Task: estimate the r2SCAN+D3(BJ) result for Pd3Y2Mg in P4/mmm, tetragonal.
Answer: density of states within about 0.4 eV of the Fermi level 0.443 states/eV per atom

Task: estimate the PBEsol result for SnGaIr2Sr in Cmme, orthorhombic.
Answer: density of states within about 0.4 eV of the Fermi level 0.439 states/eV per atom

Q: What does LDA give for neutral antisite Ta on the W sublattice (site 2 of 3) in W3TaS2Se6 in P3m1, trigonal (cell size N_atoms = 36)?
A: The density of states within about 0.4 eV of the Fermi level is 0.304 states/eV per atom.

Task: estimate the r2SCAN result for a neutral Sr interstitial in Ba3Sr2Ca in Cmmm (24-atom cell).
Answer: density of states within about 0.4 eV of the Fermi level 1.438 states/eV per atom